Y2Pt3CuGa4 (C222); HSE06 hybrid DFT; electronic DOS in a window of about ±0.4 eV centered on the Fermi energy 0.429 states/eV per atom
Ba2Pd4ZnAs3 (P-4m2), neutral As-on-Pd antisite (site 1 of 3), 30-atom cell; HSE12s; electronic DOS in a window of about ±0.4 eV centered on the Fermi energy 0.356 states/eV per atom
AgAu2Mg2 (P4/mbm, tetragonal), neutral gold-site vacancy, 30-atom supercell; r2SCAN+SOC; electronic DOS in a window of about ±0.4 eV centered on the Fermi energy 0.299 states/eV per atom
TiHfGe (P31m, trigonal), neutral titanium-site vacancy, 27-atom supercell; DFT (PBEsol); electronic DOS in a window of about ±0.4 eV centered on the Fermi energy 0.790 states/eV per atom